Simulation summary

compound	space group	case	method	remark	result
Na2Ca2PAs	P4mm	-	DFT (PBEsol)	-	average electron effective mass 0.22 m₀
Co4ZrTaSi4	No. 65	(001)-plane biaxial strain: -1.6%	HSE06 hybrid DFT	-	theoretical bandgap 0.00 eV
KLaTi2O6	No. 12	-	DFT-LDA	-	average electron effective mass 1.20 m₀
HfVSi2O7	C2	at 4.5 GPa	HSE06 hybrid DFT	-	minimum optical phonon frequency ω_min at the Γ point (imaginary modes negative) 137.7 cm⁻¹
CuMg2AlTe4	I-42m	-	MACE-MPA-0 (machine-learned potential)	-	isotropic shear modulus μ (Hill approximation) 15.64 GPa; isotropic Young's modulus in the Voigt–Reuss–Hill (VRH) scheme 41.86 GPa; second-order elastic constant C11 54.65 GPa; second-order elastic constant C12 34.88 GPa; second-order elastic constant C13 37.79 GPa; second-order elastic constant C33 59.27 GPa
Sc2SSeH2	P-3m1	-	MACE-MPA-0+D3(BJ) (machine-learned potential)	-	isotropic shear modulus μ (Hill approximation) 69.59 GPa; isotropic Young's modulus in the Voigt–Reuss–Hill (VRH) scheme 171.6 GPa; second-order elastic constant C11 204.7 GPa; second-order elastic constant C12 67.98 GPa; second-order elastic constant C13 54.07 GPa; second-order elastic constant C33 203.4 GPa
Sr2SiGeO6	No. 4	-	DFT (PBEsol)	doubtful	average nearest-neighbor distance 1.829 Å
Ti6NbAlC4	No. 187	-	SOGGA	-	formation energy from the elements -0.72 eV atom⁻¹